## SnZn5Pr2 (space group Cmcm)
r2SCAN meta-GGA results
11 component of the elastic stiffness tensor in Voigt notation: 142 GPa
12 component of the elastic stiffness tensor in Voigt notation: 38.8 GPa
13 component of the elastic stiffness tensor in Voigt notation: 49.0 GPa
22 component of the elastic stiffness tensor in Voigt notation: 145 GPa
23 component of the elastic stiffness tensor in Voigt notation: 31.0 GPa
33 component of the elastic stiffness tensor in Voigt notation: 153 GPa